Relaxed structures from a DFT study of cyclo[CCCHCHCHCH] adsorbed on Ru/Si-terminated CsCl-type RuSi(110) precovered with 12.3 Si per nm²

They can include metastable forms and reference structures, such as a clean host or a free molecule. Learned potentials proposed many of the starting structures, and made any amorphous part.

A slab (C6H4Ru32Si44), relaxed in rev-vdW-DF2 with the first 32 atoms held:
86
Lattice="10.1525 0 0 -3.3842 9.5719 0 0 0 27.5" pbc="T T F"
Ru 0.846 1.196 6
Si 3.384 1.196 6
Ru 5.922 1.196 6
Si 8.46 1.196 6
Si 0 3.59 6
Ru 2.538 3.59 6
Si 5.076 3.59 6
Ru 7.614 3.59 6
Ru -0.846 5.982 6
Si 1.692 5.982 6
Ru 4.23 5.982 6
Si 6.768 5.982 6
Si -1.692 8.375 6
Ru 0.846 8.375 6
Si 3.384 8.375 6
Ru 5.922 8.375 6
Si 0 0 8.072
Ru 2.538 0 8.072
Si 5.076 0 8.072
Ru 7.614 0 8.072
Ru -0.846 2.393 8.072
Si 1.692 2.393 8.072
Ru 4.23 2.393 8.072
Si 6.768 2.393 8.072
Si -1.692 4.786 8.072
Ru 0.846 4.786 8.072
Si 3.384 4.786 8.072
Ru 5.922 4.786 8.072
Ru -2.538 7.179 8.072
Si 0 7.179 8.072
Ru 2.538 7.179 8.072
Si 5.076 7.179 8.072
Si 3.423 1.253 10.129
Si -0.014 3.574 10.138
Ru 2.523 3.587 10.128
Si 5.109 3.635 10.139
Si 1.656 5.939 10.131
Ru 4.253 5.97 10.133
Si 6.801 6.028 10.133
Ru 0.847 8.364 10.107
Ru 5.915 8.379 10.145
Ru 0.779 1.219 10.18
Ru 5.942 1.185 10.164
Si 8.429 1.165 10.2
Ru 7.643 3.557 10.152
Ru -0.87 5.974 10.175
Si 3.349 8.326 10.155
Si -1.661 8.426 10.158
Ru 2.67 0.136 12.136
Si 10.082 0.018 12.193
Si 1.732 2.378 12.172
Ru 4.322 2.59 12.197
Si 6.696 2.553 12.181
Ru 0.734 4.601 12.24
Si 3.361 4.805 12.172
Ru 6.125 4.988 12.204
Ru 2.428 7.01 12.172
Si -0.006 7.163 12.176
Si 5.112 7.155 12.18
Si 1.693 9.565 12.157
Si 8.509 4.638 12.256
Ru -2.447 7.428 12.302
Ru 4.108 9.325 12.311
Ru 9.067 2.162 12.446
Si 7.392 1.242 14.232
Si 7.625 5.961 14.249
Si 3.795 7.752 14.243
Si -2.019 9.009 14.229
Si 5.058 1.777 14.442
Si 5.234 5.758 14.436
Si 1.444 7.314 14.444
Si 0.294 9.393 14.423
Si 0.209 1.538 14.526
Si 1.435 3.577 14.488
Si 3.863 3.776 14.493
Si -0.045 5.4 14.524
C 8.04 1.159 15.994
C 9.421 1.355 16.142
H 6.161 0.778 17.018
C 7.24 0.93 17.124
C -0.152 1.317 17.418
H 0.926 1.464 17.54
C 7.821 0.898 18.39
C 9.2 1.094 18.537
H 7.199 0.725 19.27
H 9.647 1.074 19.532

A slab (C6H4Ru32Si44), relaxed in rev-vdW-DF2 with the first 32 atoms held:
86
Lattice="10.1525 0 0 -3.3842 9.5719 0 0 0 27.5" pbc="T T F"
Ru 0.846 1.196 6
Si 3.384 1.196 6
Ru 5.922 1.196 6
Si 8.46 1.196 6
Si 0 3.59 6
Ru 2.538 3.59 6
Si 5.076 3.59 6
Ru 7.614 3.59 6
Ru -0.846 5.982 6
Si 1.692 5.982 6
Ru 4.23 5.982 6
Si 6.768 5.982 6
Si -1.692 8.375 6
Ru 0.846 8.375 6
Si 3.384 8.375 6
Ru 5.922 8.375 6
Si 0 0 8.072
Ru 2.538 0 8.072
Si 5.076 0 8.072
Ru 7.614 0 8.072
Ru -0.846 2.393 8.072
Si 1.692 2.393 8.072
Ru 4.23 2.393 8.072
Si 6.768 2.393 8.072
Si -1.692 4.786 8.072
Ru 0.846 4.786 8.072
Si 3.384 4.786 8.072
Ru 5.922 4.786 8.072
Ru -2.538 7.179 8.072
Si 0 7.179 8.072
Ru 2.538 7.179 8.072
Si 5.076 7.179 8.072
Ru 7.629 3.582 10.132
Si 1.669 5.947 10.147
Ru -0.84 5.98 10.14
Ru 4.225 5.974 10.112
Si 3.364 8.348 10.147
Ru 0.841 8.399 10.122
Ru 5.924 8.373 10.124
Ru 0.835 1.193 10.159
Si 3.412 1.232 10.169
Ru 5.947 1.194 10.176
Si 8.443 1.166 10.161
Si -0.038 3.564 10.189
Ru 2.509 3.584 10.15
Si 5.097 3.623 10.168
Si 6.806 6.007 10.16
Si -1.664 8.415 10.174
Si 0.006 7.175 12.143
Ru 2.617 0.094 12.243
Si 1.679 2.39 12.192
Ru 4.304 2.525 12.22
Si 6.748 2.539 12.24
Si 3.347 4.812 12.159
Ru 5.991 4.895 12.175
Ru 2.463 7.114 12.153
Si 5.134 7.133 12.153
Ru -2.476 7.258 12.216
Si 6.766 9.541 12.212
Si 1.713 9.567 12.217
Ru 9.178 2.214 12.256
Ru 0.727 4.69 12.271
Si 8.422 4.775 12.261
Ru 4.207 9.373 12.28
Si 7.684 1.258 14.237
Si 3.948 7.801 14.241
Si 3.688 3.693 14.44
Si 5.089 5.627 14.399
Si -1.872 9.235 14.427
Si 3.864 0.061 14.516
Si -0.097 1.56 14.518
Si 5.277 1.958 14.495
Si 1.245 3.587 14.54
Si 0.223 5.72 14.53
Si 1.663 7.577 14.485
Si -1.91 6.851 14.56
C 6.043 5.667 16.024
C 7.331 6.223 16.081
H 4.437 4.768 17.173
C 5.44 5.204 17.207
C -2.157 6.304 17.318
H -1.149 6.727 17.37
C 6.106 5.29 18.427
C 7.389 5.844 18.484
H 5.627 4.922 19.336
H 7.916 5.91 19.437

A slab (C6H4Ru32Si44), relaxed in rev-vdW-DF2 with the first 32 atoms held:
86
Lattice="10.1525 0 0 -3.3842 9.5719 0 0 0 27.5" pbc="T T F"
Ru 0.846 1.196 6
Si 3.384 1.196 6
Ru 5.922 1.196 6
Si 8.46 1.196 6
Si 0 3.59 6
Ru 2.538 3.59 6
Si 5.076 3.59 6
Ru 7.614 3.59 6
Ru -0.846 5.982 6
Si 1.692 5.982 6
Ru 4.23 5.982 6
Si 6.768 5.982 6
Si -1.692 8.375 6
Ru 0.846 8.375 6
Si 3.384 8.375 6
Ru 5.922 8.375 6
Si 0 0 8.072
Ru 2.538 0 8.072
Si 5.076 0 8.072
Ru 7.614 0 8.072
Ru -0.846 2.393 8.072
Si 1.692 2.393 8.072
Ru 4.23 2.393 8.072
Si 6.768 2.393 8.072
Si -1.692 4.786 8.072
Ru 0.846 4.786 8.072
Si 3.384 4.786 8.072
Ru 5.922 4.786 8.072
Ru -2.538 7.179 8.072
Si 0 7.179 8.072
Ru 2.538 7.179 8.072
Si 5.076 7.179 8.072
Ru 7.669 3.538 10.141
Ru 2.495 3.578 10.145
Si 5.097 3.626 10.136
Si 1.668 5.948 10.143
Ru -0.842 5.967 10.137
Ru 4.214 5.967 10.105
Si 6.815 6.025 10.131
Si 3.357 8.346 10.148
Ru 0.843 8.381 10.122
Ru 5.903 8.381 10.131
Ru 0.793 1.204 10.201
Si 3.414 1.239 10.172
Ru 5.942 1.184 10.161
Si 8.443 1.168 10.215
Si -0.015 3.583 10.18
Si -1.659 8.427 10.172
Ru 6.051 4.909 12.1
Si 5.086 7.136 12.132
Si 5.08 0.004 12.207
Ru 2.638 0.086 12.219
Si 1.698 2.397 12.208
Ru 4.304 2.563 12.178
Si 6.723 2.554 12.177
Si 3.351 4.819 12.186
Ru 2.471 7.078 12.174
Si -0.004 7.166 12.165
Ru -2.489 7.28 12.18
Si 6.739 9.55 12.225
Ru 0.734 4.697 12.268
Si 8.449 4.777 12.272
Ru 4.152 9.388 12.292
Ru 9.14 2.191 12.484
Si 7.486 1.287 14.221
Si 3.961 7.802 14.224
Si 5.628 5.931 14.332
Si 5.173 1.939 14.411
Si -1.874 9.196 14.425
Si 1.532 3.745 14.513
Si 4.032 3.992 14.465
Si 1.618 7.485 14.47
Si 0.449 9.562 14.512
Si 0.251 1.695 14.614
Si 0.08 5.636 14.571
Si -2.215 6.783 14.572
C 8.076 1.187 16.006
C 9.434 1.476 16.208
H 6.195 0.648 16.954
C 7.255 0.876 17.102
C -0.183 1.457 17.504
H 0.876 1.678 17.666
C 7.793 0.861 18.386
C 9.148 1.155 18.588
H 7.156 0.622 19.239
H 9.56 1.148 19.599

A slab (C6H4Ru32Si44), relaxed in rev-vdW-DF2 with the first 32 atoms held:
86
Lattice="10.1525 0 0 -3.3842 9.5719 0 0 0 27.5" pbc="T T F"
Ru 0.846 1.196 6
Si 3.384 1.196 6
Ru 5.922 1.196 6
Si 8.46 1.196 6
Si 0 3.59 6
Ru 2.538 3.59 6
Si 5.076 3.59 6
Ru 7.614 3.59 6
Ru -0.846 5.982 6
Si 1.692 5.982 6
Ru 4.23 5.982 6
Si 6.768 5.982 6
Si -1.692 8.375 6
Ru 0.846 8.375 6
Si 3.384 8.375 6
Ru 5.922 8.375 6
Si 0 0 8.072
Ru 2.538 0 8.072
Si 5.076 0 8.072
Ru 7.614 0 8.072
Ru -0.846 2.393 8.072
Si 1.692 2.393 8.072
Ru 4.23 2.393 8.072
Si 6.768 2.393 8.072
Si -1.692 4.786 8.072
Ru 0.846 4.786 8.072
Si 3.384 4.786 8.072
Ru 5.922 4.786 8.072
Ru -2.538 7.179 8.072
Si 0 7.179 8.072
Ru 2.538 7.179 8.072
Si 5.076 7.179 8.072
Ru 0.846 1.177 10.139
Si 8.466 1.219 10.138
Ru 7.646 3.576 10.144
Ru 4.221 5.984 10.116
Ru 0.85 8.38 10.128
Si 3.37 8.385 10.129
Ru 5.921 8.378 10.109
Si 3.396 1.193 10.17
Ru 5.883 1.24 10.151
Si 0.008 3.605 10.207
Ru 2.534 3.589 10.194
Si 5.069 3.584 10.174
Ru -0.834 5.981 10.166
Si 1.703 5.987 10.155
Si 6.772 5.96 10.152
Si -1.69 8.362 10.167
Ru 7.618 0.057 12.122
Si 1.691 2.284 12.121
Si 5.062 7.234 12.103
Si 8.434 4.744 12.243
Ru 5.945 4.793 12.152
Si 3.435 4.86 12.214
Si 0.012 7.175 12.21
Ru 2.567 7.205 12.196
Ru 7.549 7.163 12.205
Ru -0.824 9.531 12.231
Si 6.752 9.546 12.187
Si 1.694 9.563 12.174
Ru -0.793 2.399 12.283
Ru 4.215 2.425 12.317
Si 6.783 2.441 12.274
Ru 0.857 4.839 12.288
Si 2.785 3.459 14.122
Si 5.879 6.116 14.203
Si 3.942 7.734 14.32
Si 0.437 3.37 14.394
Si -1.967 9.277 14.412
Si 7.351 0.558 14.503
Si 9.619 1.211 14.492
Si 5.265 1.797 14.502
Si -0.053 5.7 14.535
Si 1.56 7.422 14.505
Si 0.403 9.517 14.548
Si -2.131 6.925 14.617
C 3.782 3.871 15.682
C 4.971 3.117 15.816
H 2.502 5.363 16.597
C 3.432 4.795 16.677
C 5.818 3.347 16.907
H 6.748 2.778 17.006
C 4.287 5.015 17.759
C 5.484 4.305 17.867
H 4.02 5.755 18.516
H 6.156 4.492 18.706

A slab (Ru32Si44), relaxed in rev-vdW-DF2 with the first 32 atoms held:
76
Lattice="10.1525 0 0 -3.3842 9.5719 0 0 0 27.5" pbc="T T F"
Ru 0.846 1.196 6
Si 3.384 1.196 6
Ru 5.922 1.196 6
Si 8.46 1.196 6
Si 0 3.59 6
Ru 2.538 3.59 6
Si 5.076 3.59 6
Ru 7.614 3.59 6
Ru -0.846 5.982 6
Si 1.692 5.982 6
Ru 4.23 5.982 6
Si 6.768 5.982 6
Si -1.692 8.375 6
Ru 0.846 8.375 6
Si 3.384 8.375 6
Ru 5.922 8.375 6
Si 0 0 8.072
Ru 2.538 0 8.072
Si 5.076 0 8.072
Ru 7.614 0 8.072
Ru -0.846 2.393 8.072
Si 1.692 2.393 8.072
Ru 4.23 2.393 8.072
Si 6.768 2.393 8.072
Si -1.692 4.786 8.072
Ru 0.846 4.786 8.072
Si 3.384 4.786 8.072
Ru 5.922 4.786 8.072
Ru -2.538 7.179 8.072
Si 0 7.179 8.072
Ru 2.538 7.179 8.072
Si 5.076 7.179 8.072
Ru 7.635 3.569 10.113
Ru -0.842 5.982 10.135
Ru 4.212 5.974 10.116
Si 6.804 6.012 10.138
Si 3.356 8.347 10.144
Ru 0.841 8.387 10.136
Ru 5.914 8.376 10.118
Ru 0.844 1.191 10.163
Si 3.408 1.233 10.178
Ru 5.936 1.189 10.154
Si 8.442 1.172 10.157
Si -0.028 3.563 10.198
Ru 2.51 3.584 10.163
Si 5.092 3.62 10.156
Si 1.673 5.948 10.159
Si -1.661 8.419 10.168
Ru 6.032 4.893 12.121
Si 5.085 7.14 12.146
Si 5.09 0.01 12.23
Ru 9.192 2.238 12.244
Si 1.695 2.401 12.24
Ru 4.327 2.519 12.205
Si 6.759 2.51 12.222
Si 3.353 4.808 12.222
Si 8.442 4.772 12.234
Ru 2.478 7.103 12.189
Si -0.005 7.164 12.173
Ru -2.494 7.283 12.187
Ru 4.188 9.415 12.244
Si 6.749 9.56 12.196
Ru 2.628 0.096 12.258
Ru 0.732 4.72 12.26
Si 7.653 1.222 14.266
Si 3.977 7.875 14.252
Si 5.593 5.91 14.355
Si -2.001 9.121 14.378
Si 3.785 0.006 14.536
Si -0.103 1.572 14.501
Si 5.232 1.92 14.475
Si 1.368 3.603 14.539
Si 3.971 3.936 14.489
Si 0.077 5.633 14.549
Si 1.602 7.507 14.473
Si -2.24 6.709 14.566
